Formula	Case	Functional	Remark	Result
Ir (111)/SiC (11−20) (4H type) stack	-	r2SCAN+rVV10	-	spacing 2.00 Å
CdTe (110)/cubic ZrO2 (110) heterojunction	-	r2SCAN+rVV10 with HSE06 band edges	-	valence offset (film less substrate) 2.59 eV; conduction offset (film less substrate) -1.11 eV
Rh (111)/Al2O3 (100) (β-gallia type) stack	-	r2SCAN+rVV10	this method failed a lab check: a work of adhesion's change between two substrates	work of separation 0.79 J/m²; work of adhesion (at most twice the metal's surface energy) 0.79 J/m²; contact angle 135 degrees
AlN (10-10) contacted by Ta3Sn	-	r²SCAN	-	interface energy 2.50 J/m²
ScSi (010)/Sc2Te3 (001)	-	r2SCAN+rVV10	-	shortest distance across 2.78 Å; interface dipole -1.86 eV
Sr(111) on HfO2(111) (baddeleyite structure)	-	r2SCAN+rVV10 with HSE06 band edges	-	electron barrier 0.94 eV
crystalline AuNi gate electrode on a-ZrO2, interfacial oxygen 2 nm⁻²	-	r2SCAN with HSE06 band edges	a learned potential made the glass; doubtful	hole barrier 2.802 eV
Sr2Nb5O9 (001)/TaIr3 (100)	-	r2SCAN+rVV10	-	work of separation 2.15 J/m²; shortest distance across 2.44 Å; contact potential -1.63 eV
R-3 ZnSnF6(01-12) on P42/nmc ZrO2(100)	-	r2SCAN+rVV10	-	work of separation 0.49 J/m²; shortest distance across 2.24 Å; interface dipole -0.07 eV
Os3Be gate electrode on a-Al2O3	-	r2SCAN with HSE06 band edges	a learned potential made the glass; doubtful	hole barrier 4.099 eV
NiAl (110)/HfO2 (110) (polar orthorhombic hafnia type) stack	-	r2SCAN+rVV10	this method failed a lab check: a work of adhesion's change between two substrates	work of separation 1.71 J/m²; work of adhesion (at most twice the metal's surface energy) 1.71 J/m²; contact angle 98 degrees
ZrSiS (001)/SrCeN2 (10-14)	-	r2SCAN+rVV10 with HSE06 band edges	this method failed a lab check: a barrier's change between two metals on one substrate	electron barrier 1.54 eV; hole barrier 0.43 eV
SiGe (100) contacted by ZrCu5	-	r2SCAN with HSE06 band edges	this method failed its lab check	electron barrier 0.37 eV; hole barrier 0.66 eV
NaMgF3 (001)/CaF2 (110) heterojunction	-	r2SCAN+rVV10 with HSE06 band edges	-	valence offset (film less substrate) -1.24 eV; conduction offset (film less substrate) -1.13 eV
TiGa3 (112)/NiSi3P4 (100)	-	r2SCAN+rVV10	this method failed a lab check: work of separation	work of separation 1.80 J/m²
C54-TiSi2(311)//Si(111) interface, Ni on Ti site	1.3 × 10¹⁴ atoms per square centimeter	r²SCAN	another sort of site lies lower; the contact is strongly strained; an idealized interface; this method failed its lab check	energy relative to the main interface site (as an interstitial, in the interior of Si) 1.52 eV; energy relative to the main interface site (in place of Si, in the first atomic layer of Si) -0.69 eV; energy relative to the main interface site (in place of Ti, in the first atomic layer of C54-TiSi2) 0.00 eV; energy relative to the main interface site (in place of Ti, in the interior of C54-TiSi2) 1.56 eV; energy relative to the main interface site (as an interstitial, in the interior of C54-TiSi2) 0.42 eV
InGaP (In content 81.25%)/InAlAs (In content 62.5%) heterostructure on a (110) InP substrate	-	HSE06 + SOC	-	electron barrier from the first layer into the second 0.102 eV; hole barrier from the first layer into the second -0.249 eV; calculated first layer's gap 1.310 eV; calculated second layer's gap 1.162 eV
arsenic impurity on the Si site at a graded Si(001)/SiO2 interface	1.69 × 10¹⁴ atoms per square centimeter	r²SCAN	a nearly equal site gives another shift; includes band bending; an idealized interface; this method failed its lab check	potential step from the dopant (rise of SiO2's bands against Si's) -0.73 eV
WSeS/PtS2 van der Waals heterostructure	-	r2SCAN+rVV10 with HSE06 band edges	-	electron barrier from the lower sheet into the upper 0.251 eV
MgAl2Se4 (0001)/AgGaS2 (101)	-	r2SCAN+rVV10	-	work of separation 0.23 J/m²; shortest distance across 2.89 Å; interface dipole -0.56 eV
AlF3 (11-20)/ML WSe2	-	r2SCAN+rVV10	this method missed its lab check	electronic permittivity of the film along the normal 1.98
Pm-3m RuAl(100) on Cm AlGa3N4(010) [wurtzite (11-20)]	-	r2SCAN+rVV10 with HSE06 band edges	this method failed a lab check: a barrier's change between two metals on one substrate	electron barrier 1.55 eV; hole barrier 2.18 eV
Ba3SnO (100)/K2Se3 (010)	-	r2SCAN+rVV10 with HSE06 band edges	this method failed a lab check: a barrier's change between two metals on one substrate	electron barrier 0.77 eV; hole barrier 0.72 eV
SnI2 (2L)	-	r2SCAN+rVV10	this method failed a lab check: normal stiffness	normal stiffness 29.7 GPa/nm
a-Zn0.9Hf0.1O1.1/Ge heterojunction	-	r2SCAN with hybrid band edges	a learned potential made the glass; this method failed its lab check	electron barrier 0.421 eV; hole barrier 2.34 eV
ZnGeN2 (010)/ferroelectric orthorhombic HfO2 (210) heterojunction	-	r2SCAN+rVV10 with HSE06 band edges	-	valence offset (film less substrate) 1.44 eV; conduction offset (film less substrate) -1.34 eV
Ge (110) contacted by ScPt	-	r²SCAN	-	interface energy 0.41 J/m²
P42/m La2Pd2O5(100) on Pmc21 AlInN2(110) [wurtzite (10-10)]	-	r2SCAN+rVV10 with HSE06 band edges	-	valence offset (film less substrate) -0.42 eV; conduction offset (film less substrate) -0.08 eV
hexagonal Co (10-10)/YB4 (100)	-	r2SCAN+rVV10	-	work of separation 3.44 J/m²; shortest distance across 2.06 Å; contact potential 1.01 eV
rock-salt NbN (100)/Ca3SnO (100)	-	r2SCAN+rVV10	-	shortest distance across 2.05 Å; interface dipole 1.05 eV
ZnO2H2 (010)/hexagonal MoTe2 (0001)	-	r2SCAN+rVV10	-	work of separation 0.39 J/m²; shortest distance across 2.88 Å; interface dipole 0.73 eV
Ti5Si3(10-11)/Si(001) interface with Sb substituted for Si	1.69 × 10¹⁴ atoms per square centimeter	HSE06	the contact is strongly strained; an idealized interface; the same calculation in r2SCAN failed its lab check	energy relative to the main interface site (in place of Si, in the interior of Si) 0.71 eV; energy relative to the main interface site (in place of Si, in the third atomic layer of Si) 0.02 eV; energy relative to the main interface site (in place of Si, in the first atomic layer of Si) 0.00 eV; energy relative to the main interface site (in place of Si, in the interior of Ti5Si3) 0.48 eV